Simulation summary

Q: What does HSE give for V_In + H near the interface of a-HfO2 on a-In2O3 (3.0 Å from interface 1 on the amorphous In2O3 side) (remark: one site in one model; shallow levels aren't counted; includes a wider rearrangement of the stack)?
A: The stable charge state at the a-In2O3 VBM is 4 e and the q(EF = E_CBM), a-In2O3 is -2 e.